Calculated properties

HSE06 on r2SCAN geometries predicts that a Ga atom (bonded to 4 O; 2.43 Å from the defect) at an O vacancy (charge +2; the missing O was bonded to 1 In, 1 Ga and 1 Zn; nearest metals In at 2.2 Å, Ga at 2.4 Å, Zn at 2.7 Å, Zn at 2.8 Å and In at 3.2 Å) in amorphous InGaZnO₄ (remark: such values missed their lab check; a learned potential made the glass) has a gallium-71 quadrupolar coupling C_Q of -21.5 MHz.